First-principles data

- SnF₄ (001) surface, ligand transfer F* + Hhfac → hfac* + HF, which hands hfac to a top Sn atom (originally bonded to 6 F), 1.65 nm² cell: r²SCAN+rVV10 Bader charge of the reacting Sn atom in the activated complex 2.85 e, Bader charge of the reacting F atom in the activated complex -0.79 e, Bader charge of the reacting H atom in the activated complex 0.74 e
- α-cristobalite SiO₂(101) at a hydroxyl coverage of 4.9 nm⁻² (one OH per silanol Si), reaction O-Sn(NMe2)3* + H2O2 → O-Sn(NMe2)2(OOH)* + HNMe2 (co-reactant's ligand exchange; following O-H* + Sn(NMe2)4 → O-Sn(NMe2)3* + HNMe2; the grafted Sn is bonded to one O of the surface), 1.63 nm² cell: r²SCAN+rVV10 (remark: charges from the smooth valence density) atoms-in-molecules (Bader) charge on the reacting tin in the activated complex 2.23 e, atoms-in-molecules (Bader) charge on the reacting nitrogen in the activated complex -1.25 e